formula	case	theory	remark	Hf 4f7/2 binding energy shift relative to the substrate peak [eV]	Hf 4f7/2 initial-state shift vs. the substrate line [eV]	final-state contribution to the Hf 4f7/2 core-level shift relative to the substrate peak [eV]
clean m-HfO2(001)	surface Hf atom (bonded to 6 O, and to F of the adsorbate; 1.1 Å below the adsorbate-free surface's top heavy atom; Hf-O 1.97 to 2.62 Å, Hf-adsorbate F 2.16 Å) beside reacted hexafluorobutadiene (split into C4F4 (on Hf and O) and 2 × F (on Hf)), coverage 0.95 per nm²	r2SCAN ΔSCF on r2SCAN+rVV10 geometries	its lab check passed, but had no case like this; the surface is metastable, as it has a lower form; other products may be lower; less sure for a transition metal in a compound	-0.29	-0.48	0.19